[LAK ΔSCF on r2SCAN geometries] a-InGaZnO4 (cooling rate 270 K/ps), In atom (with a share of the trapped electrons; neighbours O at 2.19 and 2.21 Å; nearest metal Zn at 3.09 Å; 3.0 Å from the defect) at interstitial H (charge -1; as a hydroxyl; nearest metals Ga at 2.6 Å, Zn at 2.6 Å, Ga at 2.7 Å, Zn at 2.7 Å and In at 3.0 Å) (remark: not checked against measurements; a learned potential made the glass; it may ionize in a larger cell; metals trap two of the electrons, and in HSE06 such forms are almost never as stable as charge +1; includes a lasting rearrangement of the glass; without the cell's charged background, about 0.2 eV higher per unit of positive charge): In 3d BE shift vs. mean In BE of the defect-free film = -0.76 eV